Simulation summary

| compound | symmetry | case | theory | remark | result |
|---|---|---|---|---|---|
| one carbon atom introduced into the amorphous TaN structure | - | averaged over the simulated samples, no tunneling contribution | r2SCAN + harmonic transition-state theory | not checked against measurements; a most stable site has a host atom moved to another place, and a lower one may have been missed; leaves out a cell with no converged saddle; for H in metallic glasses such barriers are mostly above the measured ones; a learned potential made the glass; may be off by several orders of magnitude | log10 of the diffusivity in m²/s (25 °C) -70.9; log10 of the diffusivity in m²/s (100 °C) -57.9; log10 of the diffusivity in m²/s (400 °C) -35.0 |
| iron | Im-3m, #229 | C diffusing interstitially, spin-polarized, FM order | r2SCAN + harmonic transition-state theory on rescaled RPBE geometries and vibrations | the same calculation in RPBE missed its lab check on diffusivities; this functional tends to overestimate metals' moments | log10 of the diffusivity in m²/s (100 °C) -20.3; log10 of the diffusivity in m²/s (400 °C) -14.3; log10 of the diffusivity in m²/s (800 °C) -11.5; activation energy of diffusion (Arrhenius slope at 400 °C) 1.00 eV; log10 of the diffusion prefactor D0 in m²/s (400 °C) -6.8 |